With PBEsol, we obtain for a substitutional nitrogen impurity at the carbon site (site 1 of 3) in Zr6C5 (C2/m, No. 12) (sublattice concentration 1/15) a ΔE_sub of -2.23 eV. With r2SCAN, we obtain for a substitutional bismuth impurity at the mercury site in HgZn2S3 (P21, No. 4) (sublattice concentration 1/4) a ΔE_sub of 1.22 eV. With vdW-DF, we obtain for Cl substituting for Te (site 1 of 2) in Sc8Bi3AsTe4 (R-3m) (1 in 8) (remark: doubtful: it includes the strain energy of another functional's geometry) a ΔE_sub of -0.68 eV. With rev-vdW-DF2, we obtain for a substitutional germanium impurity at the aluminum site (site 3 of 3) in In2Ga2Al3N7 (Cm, No. 8) (sublattice concentration 1/6) (remark: doubtful: it includes the strain energy of another functional's geometry) a ΔE_sub of 3.80 eV. Calculations on a substitutional mercury impurity at the thallium site in Ba2TlNbO6 (I4/m, No. 87) (sublattice concentration 1/4) with MACE-MPA-0 (machine-learned potential) yield a ΔE_sub of 1.28 eV. Calculations on a substitutional tungsten impurity at the platinum site in A15 V3Pt (Pm-3n, No. 223) (sublattice concentration 1/8) with PBEsol yield a ΔE_sub of 1.21 eV. With PBEsol, we obtain for Si substituting for Ge in V6SnGe (Pm-3) (1 in 4) a ΔE_sub of -0.48 eV. Calculations on a substitutional silver impurity at the niobium site in cubic niobium carbide (sublattice concentration 1/16) with MACE-MPA-0 (machine-learned potential) yield a ΔE_sub of 5.03 eV. Calculations on a substitutional silicon impurity at the germanium site in Y4Ge2N (I4/mmm, No. 139) (sublattice concentration 1/10) with r2SCAN+SOC (remark: doubtful: it includes the strain energy of another functional's geometry) yield a ΔE_sub of 0.40 eV. With OFR2, we obtain for a substitutional lead impurity at the germanium site (site 1 of 2) in Fe2AlGe (Pm-3m, No. 221) (sublattice concentration 1/8) (remark: doubtful: it includes the strain energy of another functional's geometry) a ΔE_sub of 3.44 eV. With SCAN+rVV10, we obtain for Hg substituting for Ga in GaBP2 (Pmc21) (1 in 8) (remark: doubtful: it includes the strain energy of another functional's geometry) a ΔE_sub of 1.77 eV. With r2SCAN, we obtain for Zn substituting for Mg in MgMnSn (P4/nmm) (1 in 8) a ΔE_sub of 0.66 eV. Calculations on Ge substituting for C (site 4 of 8) in Ta4MoSi3C8 (P3m1) (1 in 24) with LDA (remark: doubtful: it includes the strain energy of another functional's geometry) yield a ΔE_sub of 0.28 eV. With r2SCAN+rVV10, we obtain for As substituting for P (9-fold site) in Mn3Ru3ZnP4 (P-6m2) (1 in 12) a ΔE_sub of 1.02 eV. With HSE06, we obtain for a substitutional lead impurity at the indium site (next to 2 Sb and 4 Se) in In2SbSe (P4/mmm, No. 123) (sublattice concentration 1/16) (remark: doubtful) a ΔE_sub of 0.05 eV. Calculations on C substituting for N (site 1 of 2) in Ga5AlN2As4 (Cm) (1 in 6) with PBEsol (remark: doubtful: it relaxed to a cell whose proportions differ from the given one's by over 8%) yield a ΔE_sub of 1.63 eV. Calculations on a substitutional copper impurity at the nickel site in NbNi2Si2 (I4/mmm, No. 139) (sublattice concentration 1/10) with r2SCAN+rVV10 yield a ΔE_sub of 0.78 eV. Calculations on a substitutional nitrogen impurity at the oxygen site (next to 2 Pt) in Ca2PtO4 (Pbam, No. 55) (sublattice concentration 1/16) with LDA (remark: doubtful: it includes the strain energy of another functional's geometry) yield a ΔE_sub of 3.38 eV. With r2SCAN-L, we obtain for Sb substituting for Nb (next to 3 C and 3 N) in Nb2MoCN2 (P3m1) (1 in 8) (remark: doubtful: it includes the strain energy of another functional's geometry) a ΔE_sub of 5.18 eV. With r2SCAN, we obtain for a substitutional potassium impurity at the strontium site in Sr2RuZnO6 (C2/m, No. 12) (sublattice concentration 1/8) (remark: doubtful: two programs disagree under PBEsol) a ΔE_sub of 4.25 eV. With r2SCAN, we obtain for a substitutional selenium impurity at the phosphorus site in RbZnP (P-6m2, No. 187) (sublattice concentration 1/12) (remark: doubtful) a ΔE_sub of -0.27 eV. Calculations on Cl substituting for Se (site 1 of 2) in CuBSe2 (Pna21) (1 in 16) with HSE06 (remark: doubtful: it includes the strain energy of another functional's geometry) yield a ΔE_sub of 1.47 eV. Calculations on a substitutional germanium impurity at the phosphorus site in H2MnPCO6 (C2/m, No. 12) (sublattice concentration 1/4) with r2SCAN (remark: doubtful) yield a ΔE_sub of 3.34 eV. With PET-OMat-S (machine-learned potential), we obtain for a substitutional cobalt impurity at the iridium site in Mg3Y3Ir2Al (P31m, No. 157) (sublattice concentration 1/6) a ΔE_sub of 1.77 eV. With r2SCAN, we obtain for a substitutional lead impurity at the thallium site in Fr2TlRhF6 (Fm-3m, No. 225) (sublattice concentration 1/4) (remark: doubtful) a ΔE_sub of 0.82 eV. With r2SCAN+D3(BJ)-ATM, we obtain for a substitutional carbon impurity at the zinc site in cubic zinc telluride (sublattice concentration 1/16) a ΔE_sub of 5.74 eV. Calculations on a substitutional copper impurity at the gold site in Pd2AuSe3 (P-3m1, No. 164) (sublattice concentration 1/6) with PBEsol yield a ΔE_sub of 0.30 eV. Calculations on a substitutional bismuth impurity at the tin site in SnGaF5 (C2/c, No. 15) (sublattice concentration 1/4) with HSE06 (remark: doubtful: it includes the strain energy of another functional's geometry) yield a ΔE_sub of 1.45 eV. With PBEsol, we obtain for a substitutional sulfur impurity at the antimony site (site 2 of 2) in In2PSb (P1, No. 1) (sublattice concentration 1/9) (remark: doubtful) a ΔE_sub of -0.52 eV. Calculations on Pb substituting for Te (site 4 of 5) in In7Te10 (R32) (1 in 20) with PBEsol yield a ΔE_sub of 1.14 eV. With r2SCAN+rVV10, we obtain for a substitutional antimony impurity at the cobalt site in chi-WCo3 (sublattice concentration 1/18) (remark: doubtful: it includes the strain energy of another functional's geometry) a ΔE_sub of 1.64 eV. With AM05, we obtain for Ga substituting for Zn in BaLaAu2Zn2 (P-3m1) (1 in 8) (remark: doubtful: it includes the strain energy of another functional's geometry) a ΔE_sub of -0.46 eV.